amorphous SiO$_{2}$ with a surface OH density of 4.1 nm⁻², band of the symmetric C-H stretch of CH3 bonded to N (2 modes per cell) at the reacting site before the step O-H* + (O)2Hf(NEtMe)2* → (O)3Hf(NEtMe)* + HNEtMe (earlier: Hf(NEtMe)4 binds at O-H and loses NEtMe as HNEtMe, then the grafted group loses NEtMe as HNEtMe to another O-H), 1.5 nm² cell
functional: r2SCAN+rVV10
remark: such values missed their lab check in r2SCAN+rVV10; one small patch, and a learned potential made the glass
intensity-weighted band center in the harmonic approximation: 2956 cm-1
Morse-estimated fundamental ν$_{01}$: 2820 cm-1
harmonic vibrational frequency upon H-to-D isotopic substitution: 2123 cm-1